Computed values

r2SCAN molecular dynamics run on clean (100)-oriented tungsten surface, one impact of a neutral 8 eV He atom, target at 0 K, bombarded at normal incidence, line of incidence 1.21 and 1.58 Å from two W atoms in the top surface plane, depth zero at the highest host atom, negative on the vacuum side (remark: one trajectory, not a mean) finished: potential energy change at 92.9 fs = 0.67 eV
HSE06 run on single N-for-O substitution in an amorphous oxide with cation composition In:Ga:Zn = 3:1:1, where the host O had one 1.87 Å bond to Ga and three bonds to In of 2.18, 2.25 and 2.30 Å (remark: a learned potential made the glass; not checked against measurements, and a related check on crystals missed; one site in one model) finished: charge-state transition level (-1/+1) referenced to the VBM = 1.26 eV
r2SCAN on r2SCAN+rVV10 geometries run on (2×2)-O_hcp/Ru(0001) at θ_O = 0.25, surface Ru atom (bonded to O and 9 Ru, and to 2 Si of the adsorbate; 1.2 Å below the adsorbate-free surface's top heavy atom) beside reacted Si2H6 (split into 2 × SiH2 (on O and Ru) and 2 × H (on Ru)), adsorbed at an areal density of 0.99/nm² (remark: other products may be lower) finished: ground-state Bader charge of Ru = 0.10 e, q_Bader(Ru) with the core hole (hole charge included) = -0.20 e
HSE06 run on MoPZr [P-62m], r2SCAN lattice parameters and atomic positions finished: product of bulk resistivity and electron mean free path for current along a, with constant mean free path = 39.9 ×10⁻¹⁶ Ω m², ρλ along the c axis at constant λ = 17.0 ×10⁻¹⁶ Ω m², ρ·λ (constant-MFP model, with ρ taken as 3/Tr σ) = 27.5 ×10⁻¹⁶ Ω m²
transition-state theory on r2SCAN+rVV10 run on native oxide of tungsten, modeled as amorphous WO3 with 4.1 OH per nm², reaction O-H* + MoCl5 → O-MoCl4* + HCl at a full inhibitor layer of bis(dimethylamino)dimethylsilane (bound by SiMe2(NMe2)2 + 2 H* → SiC4H13N* + C2H7N; 2.0 per nm²), less one molecule per cell,, surface cell area 1.46 nm², p = 10 Pa (remark: not checked against measurements; a structure isn't fully relaxed; from a constrained structure, not a true saddle; one patch of a glass that a learned potential made; with estimated vibrations) finished: Arrhenius parameter Ea for the rate constant from the adsorbed state at 400 °C = 0.45 eV, log10 of the pre-exponential factor for the reaction from the adsorbed state in s⁻¹ at 400 °C = 13.2, log k (base 10, k in s⁻¹) for the surface reaction from the adsorbed state at 400 °C = 9.8, log10 of the reaction probability at 400 °C = 0.0
PBEsol (partly with r2SCAN force constants) + T-matrix and Boltzmann transport run on wurtzite gallium mononitride, point defect Zn_Ga, defect charge -1, concentration 1e20 cm⁻³, carrier-phonon scattering not included (remark: the same calculation in r2SCAN missed its lab check on dopants that give free carriers; the defect's scattering is probably a little low) finished: average phonon-defect scattering rate at 1 THz due to force-constant changes only = 0.014 ns⁻¹, average phonon-defect scattering rate at 1.5 THz due to force-constant changes only = 0.069 ns⁻¹, average phonon-defect scattering rate at 2 THz due to force-constant changes only = 0.23 ns⁻¹, average phonon-defect scattering rate at 3 THz due to force-constant changes only = 1.7 ns⁻¹, average phonon-defect scattering rate at 4 THz due to force-constant changes only = 20 ns⁻¹, average phonon-defect scattering rate at 6 THz due to force-constant changes only = 27 ns⁻¹
PBE0-D3(BJ)//ωB97X-D3(BJ) run on gas-phase dissociative electron attachment e⁻ + PH2Ph → PH2 + Ph⁻ (remark: not checked against measurements) finished: thermodynamic threshold (T = 0 K) = 2.49 eV
r2SCAN+rVV10 run on GaEt3 adsorbed on fluorinated monoclinic HfO2(-111), with 18.3 F per nm², 0.76 intact molecules per nm² (remark: the surface is metastable, as it has a lower form) finished: sum of the net atomic Bader charges over the adsorbate = 0.03 e, vacuum-level change caused by the adsorbate = 0.09 eV